Calculated properties

According to ωB97M-V/SMD//B3LYP-D4 with no outer waters, [CrO2(C3H3O4)(OH)] dissolved in water (tetrahedral, singlet, ligand bound by 1 carboxyl O, protonated at carboxyl O; ligand, in any protonation state: malonate) has a highest occupied orbital eigenvalue ε_H of -11.050 eV, a LUMO energy (may be a diffuse state) of -1.914 eV, a solvation free energy (continuum model) of -77.6 kJ mol⁻¹ and a dipole moment of 7.33 D.
At the ωB97M-V/SMD//B3LYP-D4 with no outer waters level, [Ta(C6H5O3)(OH)4] dissolved in water (distorted octahedral, singlet, ligand bound by 1 carbonyl O and 1 phenolic O; ligand, in any protonation state: maltolate) shows a highest occupied orbital eigenvalue ε_H of -8.760 eV, a LUMO energy (may be a diffuse state) of 0.206 eV, a solvation free energy (continuum model) of -102.4 kJ mol⁻¹ and a dipole moment of 12.62 D.